{"compound": "tetragonal Al3CoRu2", "space_group": "P4/nmm", "method": "hybrid DFT (HSE06)", "computed band gap [eV]": 0.0}
{"compound": "trigonal AlZnAu2Mg(11-20) surface", "space_group": "P3m1", "system": "slab thickness = 8.9 Å", "method": "DFT (r2SCAN)", "computed band gap [eV]": 0.0}